Simulation summary

Compound, Symmetry, Method, Mean free path of electrons at 300 K in r2SCAN [nm]
Ta5MoTe4, "Cmmm, #65", "phonons alone in r²SCAN, at 300 K", 5.1